rVV10 gives a two-dimensional crystal of In3Ga5Se4S4 in Pm (1-layer) an average electron effective mass of 0.20 m0.
r2SCAN+D3(BJ)-ATM+SOC predicts that a two-dimensional crystal of Mo3S2Se3Te in Cm (layer count 2) has an average electron effective mass of 0.50 m0.
vdW-DF3-opt2 predicts that RbBaBr3 in Pmmn has an average electron effective mass of 0.37 m0.
MS1 predicts that Na3Sr3Sb2Bi in P-62m has an average electron effective mass of 0.12 m0.